Calculated properties

Formula & Symmetry & Method & Transverse elastic wave velocity in the polycrystal [km s⁻¹] & θ$_D$ from elastic constants [K] \\
\hline
Fe$_4$CoNi$_3$Al$_8$ & Pm$\bar{3}$m & PBE & 4.304 & 623.0 \\
Ba$_3$SrAl$_2$Nb$_2$O$_{12}$ & I4mm & PBEsol & 4.201 & 597.3 \\
Ba$_4$Pt$_2$LiAuAs$_4$ & Imm2 & PET-MAD-S 1.6 (machine-learned potential) & 1.996 & 222.0 \\
CsRbPtI6 & F-43m & SevenNet-0+D3(BJ) (machine-learned potential) & 0.852 & 84.05 \\
Y4InCu3 & Im-3m & SevenNet-l3i5 (machine-learned potential) & 2.033 & 239.1 \\
Ba$_3$ZrSn$_2$O$_9$ & P$\bar{3}$m1 & rigid-ion Morse (force field) & 3.718 & 506.9 \\
Li$_4$Mg$_4$AsP$_3$ & P$\bar{4}$3m & MACE-MPA-0 (machine-learned potential) & 4.149 & 518.4 \\
Zn$_3$CdHg$_2$S$_6$ & P1 & PET-OMat-S (machine-learned potential) & 2.060 & 241.0 \\
SnCSi$_4$ & P1 & PET-OMAD-S (machine-learned potential) & 3.766 & 476.5 \\
Si$_7$Ge & P$\bar{4}$3m & GFN1-xTB (tight binding) & 4.226 & 497.5 \\
Zn$_2$Cd$_3$SSe$_2$Te$_2$ & Cm & PET-OMat-S (machine-learned potential) & 1.846 & 201.2 \\
Mg$_3$SnSe$_4$ & Pm$\bar{3}$m & WC & 2.830 & 330.3 \\
Al$_5$SbPAs$_3$ & Cm & GFN1-xTB (tight binding) & 2.695 & 319.9 \\
CoCu$_2$Au$_3$In$_6$ & P2/m & SevenNet-0 (machine-learned potential) & 1.234 & 150.7 \\
ScInGa$_2$O$_6$ & R3 & PBEsol & 3.532 & 532.4 \\
ZrCo$_6$Si$_4$Ge$_2$ & P3m1 & PET-OMat-S (machine-learned potential) & 3.989 & 568.8 \\